DFT results

We ran rev-vdW-DF2 on WO2Cl2 on W(110) (remark: this method missed its lab check; a pose with a barely broken bond is lower; some starts fell apart, so it may be short-lived) and found that its chemisorption or physisorption energy (negative if bound) is -4.10 eV and its formation energy (reference phases: W(s), HCl(g), H2O(g), H2(g)) is -4.88 eV. When an O atom (bonded to 2 Ga and 1 Zn; 2.94 Å from the defect) at interstitial H (charge -1; as a hydroxyl; nearest metals Zn at 2.4 Å, Zn at 2.4 Å, Ga at 2.5 Å, In at 2.9 Å and Ga at 2.9 Å) in amorphous InGaZnO4 of low density (5.53 g/cm³) is calculated with LAK on r²SCAN geometries (remark: such values missed their lab check; a learned potential made the glass; metals trap two of the electrons, and in HSE06 such forms are almost never as stable as charge +1; includes a lasting rearrangement of the glass), the ¹⁷O NMR quadrupolar coupling parameter C_Q is 3.78 MHz.